Simulation summary

formula	space group	system	expt.	theory	remark	result
Sc₄Zn₃Si (scandium zinc silicide)	R3̄m	-	-	hybrid DFT (HSE06)	doubtful: it includes the strain energy of another functional's geometry	formation enthalpy -0.48 eV per atom
SrPtO₃ (strontium platinum oxide)	R3̄	-	-	HSEsol+SOC	-	CBM effective mass 2.94 m₀
intermetallic Ru₃Rh₂Co₇	P3m1	Pt_Rh defect (site 2 of 2), Pt doping level: 25%	-	MGGAC	doubtful: differences from other cells or methods may come from unequal k-meshes, smearings or other settings	total spin moment per cell 28.25 μ_B
MgPbSnS₃ (magnesium lead tin sulfide)	P3m1	Ag_Sn defect (site 1 of 2), 1 out of 8	-	DFT (r2SCAN)	-	cell parameter a 3.954 Å; c-axis length 20.03 Å; average distance from the dopant site to its 6 nearest neighbors 2.856 Å; change in average atomic volume -1.573 %
KCrSeTe	R3m	-	-	DFT (r2SCAN)	-	CBM effective mass 0.40 m₀
HgTeCl	P1̄	isolated sheet, number of layers: 1	-	mBEEF	-	CBM depth below vacuum 4.31 eV
AuGaSe₂ (gold gallium selenide)	P4₂/m	(101) face, film 8.8 angstroms in thickness	-	DFT (r2SCAN)	-	calculated bandgap 2.29 eV
CoNiInSb (cobalt nickel indium antimonide)	P2₁	(100) face, film 4.9 angstroms in thickness	-	WC	-	net magnetic moment μ 0.39 μB/atom
CaIr2Ge2	I4/mmm	neutral Ge vacancy, 25-atom cell, from the pure elements	-	hybrid DFT (HSE06)	doubtful: it includes the strain energy of another functional's geometry	defect formation energy 3.56 eV
BaYAgSe₃ (barium yttrium silver selenide)	Cmcm	-	-	r²SCAN+rVV10	-	formation enthalpy -1.82 eV per atom
In3Ga3N4As2	Cm	-	-	DFT (LDA)	-	average DOS within approximately ±0.4 eV of the Fermi level 0.086 states/eV per atom
Pd4Au5	I4/mmm	-	-	HSE03	-	average DOS within approximately ±0.2 eV of the Fermi level 0.314 states/eV per atom
SrRhCoSi2	I-4m2	(100) surface, 8.0 Å film	-	DFT (PBEsol)	-	surface energy per unit area 1.63 J m-2
Ga4Se3S	Cm	-	-	r²SCAN+D4	doubtful	CBM effective mass 0.39 m₀
TlPbBr3	Cmcm	-	-	DFT (r2SCAN)	-	harmonic mean of the directional hole effective masses 0.722 m₀
KNaEuNbO₅	P4/nmm	-	-	hybrid DFT (HSE06)	doubtful	calculated max. energy gap near E_F 3.567 eV
CrRu3Pt2	Pm	-	-	PET-OMat-S (machine-learned potential)	-	shear modulus (VRH average) 130.9 GPa; VRH-averaged elastic modulus E 339.0 GPa; largest normal-mode wavenumber at the simulation cell's Brillouin-zone center 230.1 1/cm; alloy formation enthalpy from the P6̄2m parent compounds CrRu₅ and CrPt₅ -17.44 meV/atom; Poisson's ratio (Voigt–Reuss–Hill average) 0.295; speed of sound (longitudinal, polycrystalline) 5.522 km/s
intermetallic LaTa₂Fe₃	P4/mmm	(110) face, film 8.6 angstroms in thickness	-	PBEsol+DMFT	-	largest long-lived d-shell local moment in the paramagnetic state 1.212 μ_B; maximum instantaneous local moment of a d shell 2.082 μ_B; effective mass enhancement 2.026
ScIr2Ga4	R-3m	Si substituting for Ga (10-fold site), 1 in 16	-	PET-OMAD-S (machine-learned potential)	-	substitution energy -0.46 eV
BaI4	P-1	-	-	MS1	doubtful: it includes the strain energy of another functional's geometry	formation enthalpy -1.29 eV per atom
PdNi7	P4/mmm	-	-	hybrid DFT (HSE06)	doubtful: the cell isn't fully relaxed	average DOS within approximately ±0.4 eV of the Fermi level 0.514 states/eV per atom; spin polarization ratio near the Fermi energy -54.85 %; largest single-site spin moment (m_max) 1.061 μ_B
Ta₂Nb₄CN₅	P6̄m2	O_N defect (site 1 of 3), 1 out of 20	-	DFT (r2SCAN)	-	cell parameter a 2.963 Å; c-axis length 17.27 Å; average distance from the dopant site to its 6 nearest neighbors 2.269 Å; change in average atomic volume 0.086 %
FrLiPo	P4/nmm	(100) face, film 7.7 angstroms in thickness	-	hybrid DFT (HSE06)	-	average nearest-neighbor distance 3.167 Å; film thickness measured between the outermost atomic centers 5.658 Å; min. internuclear distance 2.822 Å
BaCrO₄ (barium chromium oxide)	Cmcm	-	BaCrO4 (Pnma): band gap 2.63 eV	hybrid DFT (HSE06)	-	calculated direct gap E_g,dir 4.151 eV